- 4H-SiC, hydrogen at an interstitial site, 4H polytype, charge +1, no free-carrier scattering, 1e20 defects/cm³, averaged over directions: HSE06 (partly with r²SCAN force constants) + T-matrix and Boltzmann transport (remark: the same calculation in r2SCAN missed its lab check on dopants that give free carriers; the defect's scattering is probably a little low; rough, as an atom is too loosely held to be harmonic) relative reduction in κ_ph (300 K) 49 %, defect contribution to the thermal resistivity at room temperature 2.0 m K/kW